Calculations on SrPb2O2Se [P21/m] with DFT-r2SCAN yield an rms atomic displacement of strontium per Cartesian direction at 298 K of 0.112 Å, an rms atomic displacement of lead per Cartesian direction at 298 K of 0.115 Å, an rms atomic displacement of oxygen per Cartesian direction at 298 K of 0.114 Å and an rms atomic displacement of selenium per Cartesian direction at 298 K of 0.152 Å.
Calculations on BaGeIrO6 [P312] (300 K) with DFT-r2SCAN yield a 50% quantile of the κ_L-weighted phonon frequency distribution of 60 1/cm and a 90% quantile of the κ_L-weighted phonon frequency distribution of 162 1/cm.
Calculations on CuZn2GaTe4 [I-42m] (600 K) with r2SCAN+rVV10 yield a κ_L along a of 5.7 W/m·K, a b-axis lattice thermal conductivity of 5.7 W/m·K and a κ_L,c of 5.7 W/m·K.
Calculations on KBS4O12Cl4 [Cc] with DFT-HSE06 yield a high-frequency dielectric constant of 2.16, a refractive index of 1.47, a Δn of 0.047, an optical reflectivity at photon energies below E_g of 0.036 and an electronic polarizability volume of 27.7 Å³ per formula unit.
Calculations on MgZn2-type HoRe2 with DFT-r2SCAN yield an average on-site harmonic force constant for holmium of 159 N/m and an average on-site harmonic force constant for rhenium of 198 N/m.
With DFT-r2SCAN, we obtain for Na2GeTeO6 [P-31c] a calculated direct band gap of 3.82 eV and a calculated E_g (with SOC) of 3.74 eV.
Calculations on Sr2NbWN5 [Cmc21] (at 300 K) with DFT-r2SCAN yield a lattice thermal conductivity κ_L of 4.4 W/m·K, a lattice thermal conductivity without isotope scattering of 4.4 W/m·K, a κ_L at 100 nm grain size of 3.4 W/m·K, a thermal diffusivity of the lattice of 2.1 mm²/s, an isochoric heat capacity per unit volume of 2.11 MJ/(m³ K) and a C_v-weighted anharmonic phonon linewidth as % of frequency of 2.1.
Calculations on Ba2Cu2US5 [C2/m] with DFT-r2SCAN yield a volume per atom of 23 Å³ per atom.